First-principles data

Formula; System; Theory; Remark; Result
SiH3N(CH3)2(ads) on NiSi2(111) with Si termination and a precoverage of 15.6 Si/nm²; lateral cell area: 1.15 nm²; rev-vdW-DF2; "the surface itself rearranges; the layer rearranges into a lower form than its reference"; "net QTAIM charge on the adsorbate -0.04 e; change in surface work function after adsorption -1.52 eV; wavenumber of the stiffest harmonic adsorbate mode 3024 cm-1"
AsH3(ads) on clean Ni(111); molecularly adsorbed at 1.20 per nm²; r²SCAN+rVV10; at best metastable, as a reacted form is lower in r2SCAN+rVV10; "net atoms-in-molecules (Bader) charge on the adsorbate 0.17 e; Φ(with adsorbate) − Φ(without adsorbate) -0.78 eV; magnitude of the net Hirshfeld spin moment on the adsorbate 0.00 μ_B"
SiH3SiH2 adsorbed on Co/Si-terminated CoSi(100) precovered with 2.6 acac per nm²; 1.56 nm² cell, acac: acetylacetonate; rev-vdW-DF2; -; "net QTAIM charge on the adsorbate 0.10 e; change in surface work function after adsorption 0.22 eV; wavenumber of the stiffest harmonic adsorbate mode 2146 cm-1"
trisilylamine adsorbed on chlorinated rutile TiO2(110), with 2.6 terminal Cl and 2.6 bridging Cl per nm²; coverage 0.87 per nm², intact; r²SCAN+rVV10; at best metastable, as a reacted form is lower in r2SCAN+rVV10; "net atoms-in-molecules (Bader) charge on the adsorbate 0.09 e; vacuum-level change caused by the adsorbate -0.43 eV"